WMoSSe3 [P3m1], As substituting for Se (site 3 of 3), under -2% of biaxial strain in the (0001) plane, 1 in 12; DFT (PBE) (remark: doubtful: it includes the strain energy of another functional's geometry); substitution energy E_sub: 1.59 eV